r2SCAN run on SrCaPtCu (F-43m, no. 216) finished: frequency of the lowest Γ-point optical mode (negative values denote imaginary frequencies) = 59.62 cm⁻¹
PBEsol run on K2Li2PtO4 (C2/m, no. 12) finished: electron effective mass m* = 4.53 m_e
r2SCAN run on CrB-type HfPt finished: density of states N(E) averaged over approximately EF ± 0.2 eV = 0.413 states/eV per atom, average band velocity magnitude at EF = 4.757 10⁵ m/s
optB86b-vdW run on Nb2TaMo4 (R3m, no. 160) finished: density of states N(E) averaged over approximately EF ± 0.2 eV = 0.527 states/eV per atom
optB86b-vdW+U run on Rb2MnI4 (I4/mmm, no. 139), biaxially strained by -1.5% in the (001) plane finished: magnetic moment = 0.0 μB per atom
WC run on PdSnS2 (R-3m, no. 166) (remark: without LO-TO splitting) finished: maximum zone-center phonon frequency (no LO-TO splitting) = 229 cm⁻¹
r2SCAN run on BaSr2Si6 (R-3, no. 148) finished: longitudinal sound speed in the polycrystalline material = 5.488 km/s, transverse sound velocity vt of the polycrystalline aggregate = 3.252 km/s, Debye temperature derived from elastic moduli = 370.6 K
LDA run on NaCdIrH6 (F-43m, no. 216), P = 5 GPa finished: V/N = 8 Å³/atom
MACE-MPA-0 (machine-learned potential) run on La2PbTiO6 (R-3, no. 148) (remark: without LO-TO splitting) finished: maximum zone-center phonon frequency (no LO-TO splitting) = 611 cm⁻¹
AM05 run on ScZrNi2 (Fm-3m, no. 225), at the lattice parameters of ScZrRu2 finished: density of states N(E) averaged over approximately EF ± 0.2 eV = 0.907 states/eV per atom, average band velocity magnitude at EF = 3.808 10⁵ m/s, max. atomic spin moment ms = 0.001 μB
PBEsol run on Zn4CdS3Te2 (P1) finished: ΔEf = -0.6 eV atom⁻¹
optB88-vdW run on LiAlSe2 (I-42d) finished: V/N = 23 Å³/atom
LDA run on half-Heusler HfPtGe (F-43m), +1.2% uniaxial strain along [001] finished: V/N = 19 Å³/atom
DSH+SOC run on Cu2Ga2STe3 (C2), +1% biaxial strain in the (001) plane finished: computed E_gap = 1.5 eV
PET-MAD-S 1.6 (machine-learned potential) run on RbLi2As (Fm-3m, no. 225) finished: ΔEf = -0.5 eV atom⁻¹
HSE06 run on Be4CdTe5 (I-4m2) finished: computed Eg^dir = 2.557 eV
PET-OMat-S (machine-learned potential) run on TaW3Mo4 (Pmmm, no. 47) finished: G_Hill = 120.5 GPa, Hill Young's modulus EH = 313.6 GPa, ν_VRH = 0.301, longitudinal sound speed in the polycrystalline material = 5.440 km/s, transverse sound velocity vt of the polycrystalline aggregate = 2.902 km/s, Debye temperature derived from elastic moduli = 381.5 K
PBEsol+SOC run on Zn2VO4 (C2/m) finished: magnetic moment = 0.1 μB per atom
HISS run on Ti3AuN (Pm-3m), +2% biaxial strain in the (001) plane (remark: doubtful: the cells may be in different spin or electronic states, so their differences needn't come from the stated change; without LO-TO splitting) finished: maximum zone-center phonon frequency (no LO-TO splitting) = 710 cm⁻¹
GLLB-SC run on NaS (P-1, no. 2) finished: computed E_gap = 3.4 eV
r2SCAN run on Ba2STe (R3m, no. 160) finished: ΔE relative to R-3m = 60.90 meV atom⁻¹
HSE06 run on V2MoO8 (Cmm2, no. 35), -1% strain applied along the [100] axis finished: computed Eg^dir = 2.719 eV
HLE17 run on Rb2TeBr4 (I4/mmm) finished: computed E_gap = 2.2 eV
PET-OMat-S (machine-learned potential) run on VPd2Zn (Fmmm, no. 69) finished: ΔEf = -0.3 eV atom⁻¹